Calculated properties

Task: estimate the r2SCAN meta-GGA result for Ta5Sb4 (I4/m).
Answer: density of states within about 0.4 eV of the Fermi energy 0.381 states/eV per atom

Task: estimate the rev-vdW-DF2 result for Si6 V2 W1 (C222).
Answer: density of states within about 0.4 eV of the Fermi energy 0.407 states/eV per atom

Q: What does HISS give for a neutral vacancy on the Ni sublattice (V_Ni) (4-fold site) in Ge4 Ir1 Ni3 Y2 (P4̄m2) (30-atom cell)?
A: The density of states within about 0.4 eV of the Fermi energy is 0.307 states/eV per atom.

Q: What does r2SCAN+rVV10 give for neutral Si on the Pt site (Si_Pt) (site 2 of 3) in Ca2 Mg1 Pt4 Si3 (P4̄m2) (30-atom cell)?
A: The density of states within about 0.4 eV of the Fermi energy is 0.441 states/eV per atom.

Task: estimate the rMS-RPBEl result for Fe4 Ni3 Rh1 (Pmma).
Answer: density of states within about 0.4 eV of the Fermi energy 0.851 states/eV per atom, spin polarisation of the electronic states near the Fermi level -35.32 % and highest spin magnetic moment among all atomic sites 2.807 μB

Task: estimate the HSE06 hybrid DFT result for a Ge-for-Si substitution (Ge_Si) (next to 3 Si, 5 Ta and 2 V) in Si5 Ta4 V2 (C2/c) (1 in 20).
Answer: density of states within about 0.4 eV of the Fermi energy 0.406 states/eV per atom

Task: estimate the DFT (PBEsol) result for Ag3 Li1 O6 Ru2 (C2/m).
Answer: density of states within about 0.4 eV of the Fermi energy 0.442 states/eV per atom, spin polarisation of the electronic states near the Fermi level -34.85 % and highest spin magnetic moment among all atomic sites 1.220 μB

Q: What does HSE06 hybrid DFT give for B2 Rh5 Sc2 Ti1 (P4/mbm)?
A: The density of states within about 0.4 eV of the Fermi energy is 0.183 states/eV per atom.